compound; space group; theory; remark; result
NiPdAs; P4/nmm, tetragonal; DFT (r2SCAN); the crystal is unstable; negative of the reaction energy (−ΔEr) with solid S 1.15 eV per S atom
HfFe4Al8; I4/mmm; DFT (r2SCAN); -; "negative of the reaction energy (−ΔEr) with solid S 1.92 eV per S atom; mass of S taken up in step 1 relative to initial sample mass 10.4 %"